First-principles data

compound; space group; case; functional; result
Zr3NiIr2Ga2Al; Amm2; Ir-193 Moessbauer spectrometry; DFT (r2SCAN); "QS(Ir) 6.56 mm/s; EFG Vzz (Ir) 42.4 ×10²¹ V/m²; iridium electric field gradient (EFG) asymmetry parameter 0.15"
Au(AsF6)2; P-1; 197Au Mössbauer spectrum; r2SCAN+rVV10; "QS(Au) -2.99 mm/s; EFG Vzz (Au) -28.1 ×10²¹ V/m²; gold electric field gradient (EFG) asymmetry parameter 0.16"
La4AuZn3; P4/mmm; Au-197 Moessbauer spectrometry; DFT (r2SCAN); "QS(Au) -0.65 mm/s; EFG Vzz (Au) -6.13 ×10²¹ V/m²; gold electric field gradient (EFG) asymmetry parameter 0.00"
Ca2Au6Al3; R-3c; 197Au Mössbauer spectrum; DFT (r2SCAN); "QS(Au) 2.18 mm/s; EFG Vzz (Au) 19.3 ×10²¹ V/m²; gold electric field gradient (EFG) asymmetry parameter 0.62"
Ba6Au2P; Pnnm; 197Au Mössbauer spectrum; DFT (r2SCAN); "QS(Au) 0.70 mm/s; EFG Vzz (Au) 6.61 ×10²¹ V/m²; gold electric field gradient (EFG) asymmetry parameter 0.02"
Rb3AuTe; P21/m; Au-197 Moessbauer spectrometry; r2SCAN+rVV10; "QS(Au) -2.85 mm/s; EFG Vzz (Au) -24.3 ×10²¹ V/m²; gold electric field gradient (EFG) asymmetry parameter 0.83"
IrPt2Cu; R-3m; 193Ir Mössbauer spectrum; DFT (r2SCAN); "QS(Ir) 0.77 mm/s; EFG Vzz (Ir) 4.99 ×10²¹ V/m²; iridium electric field gradient (EFG) asymmetry parameter 0.00"
Na2PtIr2S6; C2/m; Ir-193 Moessbauer spectrometry; DFT (r2SCAN); "QS(Ir) 1.71 mm/s; EFG Vzz (Ir) 11.0 ×10²¹ V/m²; iridium electric field gradient (EFG) asymmetry parameter 0.20"
Sc4Pt2AuZn; R-3m; Au-197 Moessbauer spectrometry; DFT (r2SCAN); "QS(Au) 0.15 mm/s; EFG Vzz (Au) 1.41 ×10²¹ V/m²; gold electric field gradient (EFG) asymmetry parameter 0.00"
MgRhIr2; Imm2; Ir-193 Moessbauer spectrometry; DFT (r2SCAN); "QS(Ir) 1.23 mm/s; EFG Vzz (Ir) 7.19 ×10²¹ V/m²; iridium electric field gradient (EFG) asymmetry parameter 0.82"
Sr2AuGe3; Fmmm; 197Au Mössbauer spectrum; DFT (r2SCAN); "QS(Au) 3.02 mm/s; EFG Vzz (Au) 28.5 ×10²¹ V/m²; gold electric field gradient (EFG) asymmetry parameter 0.03"
HfPdAu; C2/m; Au-197 Moessbauer spectrometry; DFT (r2SCAN); "QS(Au) -1.99 mm/s; EFG Vzz (Au) -18.6 ×10²¹ V/m²; gold electric field gradient (EFG) asymmetry parameter 0.21"